ScReAl(121) [Imma]; DFT (r2SCAN); work function φ 3.96 eV